* clean (-111) face of ZrO2 in the monoclinic phase, surface Zr atom (bonded to 6 O, and to O of the adsorbate; 1.4 Å below the adsorbate-free surface's top heavy atom) beside reacted SiMe3(OMe) (split into C3H9Si (on O) and CH3O (on Zr)), adsorbed at a surface density of 0.75 × 10¹⁴ per cm²: HSE06 ΔSCF on r2SCAN+rVV10 geometries (remark: its lab check passed, but had no case like this; other products may be lower; less sure for a transition metal in a compound) Zr 3d5/2 binding energy shift relative to the substrate peak 0.02 eV